Computed values

According to r2SCAN + SOC, CuHg2AlSe4 (I-4) has a valence-band split-off energy of 0.13 eV, a SOC-induced valence-band spin splitting of 0.00 meV, a valence-band spin-splitting coefficient α of 0.06 eV Å, a conduction-band spin splitting Δ_c of 0.00 meV and a spin-splitting parameter α of the conduction band of 0.06 eV Å.
At the r2SCAN + SOC level, AgAlTe4Zn2 (#121) shows a valence-band split-off energy of 0.72 eV, a SOC-induced valence-band spin splitting of 3 meV, a valence-band spin-splitting coefficient α of 0.18 eV Å and a conduction-band spin splitting Δ_c of 0.00 meV.
At the r2SCAN + SOC level, defect chalcopyrite mercury indium selenide shows a valence-band split-off energy of 0.35 eV, a SOC-induced valence-band spin splitting of 0.00 meV and a conduction-band spin splitting Δ_c of 0.00 meV.
According to r2SCAN + SOC, MgSe (magnesium selenide) (#223) has a valence-band split-off energy of 0.078 eV, a SOC-induced valence-band spin splitting of 0.00 meV, a valence-band spin-splitting coefficient α of 0.00 eV Å, a conduction-band spin splitting Δ_c of 0.00 meV and a spin-splitting parameter α of the conduction band of 0.00 eV Å.
According to r2SCAN + SOC, Cd2SeS (P3m1) has a valence-band split-off energy of 0.25 eV, a SOC-induced valence-band spin splitting of 0.00 meV and a conduction-band spin splitting Δ_c of 0.00 meV.
According to r2SCAN + SOC, SSe5Sr6 (#12) has a valence-band split-off energy of 0.36 eV, a SOC-induced valence-band spin splitting of 0.00 meV, a valence-band spin-splitting coefficient α of 0.00 eV Å, a conduction-band spin splitting Δ_c of 0.00 meV and a spin-splitting parameter α of the conduction band of 0.00 eV Å.
At the r2SCAN + SOC level, CdFrLiSe2 (#119) shows a valence-band split-off energy of 0.46 eV, a SOC-induced valence-band spin splitting of 0.00 meV and a conduction-band spin splitting Δ_c of 0.00 meV.
At the r2SCAN + SOC level, ZnSnAsP (I212121) shows a valence-band split-off energy of 0.20 eV, a SOC-induced valence-band spin splitting of 0.00 meV, a valence-band spin-splitting coefficient α of 0.07 eV Å, a conduction-band spin splitting Δ_c of 0.00 meV and a spin-splitting parameter α of the conduction band of 0.07 eV Å.